{"compound": "α-cristobalite SiO2(101) with 4.9 single silanols per nm²", "system": "band of the torsion of OH bonded to Hf (the lower in wavenumber of 2 such; one mode per cell) at the reacting site before the step O-Hf(C5H5)(OH)2* + H2O → O-Hf(OH)3* + CpH (earlier: HfCp(NMe2)3 binds at O-H and loses NMe2 as HNMe2, then H2O replaces the grafted group's NMe2 with OH, releasing HNMe2 (twice)), 1.6 nm² cell", "method": "r2SCAN+rVV10", "remark": "not checked against measurements; less sure, as it couples to atoms that were held", "IR intensity per cell with the field normal to the surface [km/mol]": 40}
{"compound": "bare p(2x2) Si(100) slab with buckled Si–Si dimers", "system": "band of the Si-Si stretch of Si bonded to three C and Si (mixed with the motion of the slab's own bonds; one mode per cell) at the reacting site after the step SiMe3(NMe2) → SiMe3* + NMe2*, 1.2 nm² cell", "method": "GGA-PBEsol", "remark": "not checked against measurements; the product may have lower forms", "IR intensity per cell with the field normal to the surface [km/mol]": 0.1}
{"compound": "clean Mo(110)", "system": "band of the skeletal bend at Ru bonded to six C and three Mo (one mode per cell) at the reacting site after the step Ru(dmbd)(CO)3 → Ru(dmbd)(CO)2* + CO* (dmbd = 2,3-dimethylbutadiene), 1.1 nm² cell", "method": "GGA-PBEsol", "remark": "not checked against measurements; the product may have lower forms", "IR intensity per cell with the field normal to the surface [km/mol]": 0.1}
{"compound": "clean Rh(111)", "system": "band of the C-H stretch of CH bonded to two C and Ru (5 modes per cell) at the reacting site after the step RuCp2 → Ru(C5H5)* + C5H5*, 1.0 nm² cell", "method": "GGA-PBEsol", "remark": "not checked against measurements; the product may have lower forms", "IR intensity per cell with the field normal to the surface [km/mol]": 1.2}
{"compound": "hydroxylated (0001) surface of α-Al₂O₃ at a bridging OH coverage of 15.3 nm⁻²", "system": "band of the Al-O stretch of OH bonded to two Al (mixed with the bend of OH bonded to two Al; 2 modes per cell) at the reacting site after the step Ru(dmbd)(CO)3 → Ru(dmbd)(CO)2* + CO (dmbd = 2,3-dimethylbutadiene), 1.4 nm² cell", "method": "rev-vdW-DF2", "remark": "not checked against measurements; the product may have lower forms; less sure, as it couples to atoms that were held", "IR intensity per cell with the field normal to the surface [km/mol]": 47}
{"compound": "hydroxylated m-HfO₂(001) with 7.6 bridging OH/nm²", "system": "band of the Hf-O stretch of OH bonded to three Hf (the lower in wavenumber of 2 such; one mode per cell) at the reacting site before the step O-H* + O-HfCl3* → (O)2HfCl2* + HCl (earlier: HfCl4 binds at O-H and loses Cl as HCl; one surface proton had also moved), 1.1 nm² cell", "method": "r2SCAN+rVV10", "remark": "not checked against measurements; less sure, as it couples to atoms that were held", "IR intensity per cell with the field normal to the surface [km/mol]": 7.1}
{"compound": "clean Si₀.₇₅Ge₀.₂₅(001)-2×1", "system": "band of the Si-H stretch of SiH bonded to two Cl and Si (one mode per cell) at the reacting site after the step SiH2Cl2(g) → SiHCl2* + H* (at the two atoms of one dimer (bare Si and bare Si)), 2.4 nm² cell", "method": "rev-vdW-DF2", "remark": "not checked against measurements; the product may have lower forms", "IR intensity per cell with the field normal to the surface [km/mol]": 0.3}
{"compound": "a-InGaZnO₄ terminated by OH at an areal density of 6.9 nm⁻²", "system": "band of the rock of CH3 bonded to Sn (the higher in wavenumber of 2 such; 3 modes per cell) at the reacting site before the step O-SnMe3* + H2O → O-SnMe2(OH)* + CH4 (earlier: SnMe4 binds at O-H and loses Me as CH4), 1.2 nm² cell", "method": "GGA-PBEsol", "remark": "not checked against measurements; one small patch, and a learned potential made the glass; rough, from few k-points", "infrared intensity per cell, sum of the two in-plane polarizations [km/mol]": 200}
{"compound": "β-Si₃N₄(10-10) with 4.5 NH₂/nm² and 4.5 NH/nm²", "system": "band of the antisymmetric N-H stretch of hydrogen-bonded NH2 bonded to Si (one mode per cell) at the reacting site after the step N-H* + SiMe3(NMe2) → N-SiMe3* + HNMe2, 1.3 nm² cell", "method": "r2SCAN+rVV10", "remark": "not checked against measurements; the product may have lower forms", "IR intensity per cell with the field normal to the surface [km/mol]": 8.0}
{"compound": "Ge(100)-(2×1), with one SH and one H on each dimer, and every SH on the same side of the row", "system": "band of the symmetric N-C stretch of CH3 bonded to N (3 modes per cell) at the reacting site after the step S-H* + Hf(NMe2)4 → S-Hf(NMe2)3* + HNMe2, 1.3 nm² cell", "method": "GGA-PBEsol", "remark": "not checked against measurements; the product may have lower forms", "IR intensity per cell with the field normal to the surface [km/mol]": 27}
{"compound": "m-ZrO₂(-111) surface without adsorbates", "system": "band of the antisymmetric Si-C stretch of CH3 bonded to Si (mixed with the rock of CH3 bonded to Si; 2 modes per cell) at the reacting site after the step SiMe3(NMe2) → SiMe3* + NMe2*, 1.3 nm² cell", "method": "GGA-PBEsol", "remark": "not checked against measurements; the product may have lower forms", "IR intensity per cell with the field normal to the surface [km/mol]": 0.1}
{"compound": "diamond(111) with each topmost C atom bonded to one H atom", "system": "band of the antisymmetric Hf-N stretch of N bonded to two C and Hf (mixed with the torsion of CH3 bonded to N; skeletal bend at N bonded to two C and Hf; 2 modes per cell) at the reacting site after the step C-H* + Hf(NMe2)4 → C-Hf(NMe2)3* + HNMe2, 0.9 nm² cell", "method": "r2SCAN+rVV10", "remark": "not checked against measurements; the product may have lower forms; less sure, as it couples to atoms that were held", "IR intensity per cell with the field normal to the surface [km/mol]": 1.5}
{"compound": "bare InP(110)", "system": "band of the symmetric C-H stretch of CH3 bonded to Si (3 modes per cell) at the reacting site after the step SiMe3(NMe2) → SiMe3* + NMe2*, 1.5 nm² cell", "method": "GGA-PBEsol", "remark": "not checked against measurements; the product may have lower forms", "IR intensity per cell with the field normal to the surface [km/mol]": 2.1}